DFT results

- clean NiSi(010) surface (indexed in Pnma with b as the shortest axis), C atom (bonded to 3 H and In; one of 2 alike) of intact adsorbed InMe3, coverage 0.89 per nm²: PBEsol ΔSCF on r²SCAN+rVV10 geometries (remark: not checked against measurements; the thin slab distorts; the surface is metastable, as it has a lower form; partly dissociated, with a bond stretched by over 18%; at best metastable, as a reacted form is lower) C 1s core-level shift relative to C bonded to 3 H and In in gas-phase InMe3, with the work function of the adsorbate-free surface added -1.35 eV
- (101) surface of α-cristobalite SiO2 with a single-silanol density of 4.9 nm⁻², C atom (in C3H7O2Si; bonded to H and 2 O) of the adsorbed product of the step O-SiMe2(NMe2)* + HCOOH → O-SiMe2(O2CH)* + HNMe2 (earlier: SiMe2(NMe2)2 binds at O-H and loses NMe2 as HNMe2), coverage 0.61 per nm²: HSE06 ΔSCF on r²SCAN+rVV10 geometries (remark: not checked against measurements; the product may have lower forms; less sure, as electrons probably drifted into a level that the hole pulls down) ΔEb(C 1s) relative to the C site with bonds to H and 2 O in an isolated HCOOH molecule -0.10 eV